First-principles data

According to r²SCAN+rVV10, C₁₄H₁₂CdN₈S₂ [#2] has a mean electron effective mass of 7.10 m_e.

At the r2SCAN meta-GGA level, La₂WO₆ [#14] shows a mean electron effective mass of 2.40 m_e.

At the r2SCAN meta-GGA level, Rh(Se2O5)(SeO4) [Cc] shows a mean electron effective mass of 9.20 m_e.

According to r²SCAN+rVV10, C₁₅H₁₀O₂ [#2] has a mean electron effective mass of 8.20 m_e.

At the r²SCAN+rVV10 level, Mg₂HgCdSe₄ [#121] shows a mean electron effective mass of 0.16 m_e.

According to r2SCAN meta-GGA, BaCa₂Zr₂O₇ [#44] has a mean electron effective mass of 0.71 m_e.

According to r²SCAN+rVV10, LiUI₄Br₂ [#12] has a mean electron effective mass of 6.20 m_e.

At the r²SCAN+rVV10 level, Rb₂SrZrSe₄ [#10] shows a mean electron effective mass of 0.68 m_e.

According to r²SCAN+U, Ba₂FeSbO₆ [#225] has a mean electron effective mass of 1.40 m_e.

At the r²SCAN+rVV10 level, Cs₃Pr₂YSe₆ [#12] shows a mean electron effective mass of 0.50 m_e.

At the r2SCAN meta-GGA level, BiScO₃ [#12] shows a mean electron effective mass of 0.98 m_e.

According to r²SCAN+U, MnCr3P6Te2O24 [P1] has a mean electron effective mass of 47.00 m_e.

At the r²SCAN+rVV10 level, C₁₃H₉Cl₂N₅OS₂ [#2] shows a mean electron effective mass of 19.00 m_e.

At the r²SCAN+rVV10 level, C₁₀H₁₆Cl₅Cu₃N₄Se₂ [#15] shows a mean electron effective mass of 0.89 m_e.

At the r²SCAN+rVV10 level, C₂₂H₂₇Cl₂NPb [#5] shows a mean electron effective mass of 3.60 m_e.

At the r²SCAN+rVV10 level, BaAg₂Cl₈ [#97] shows a mean electron effective mass of 0.98 m_e.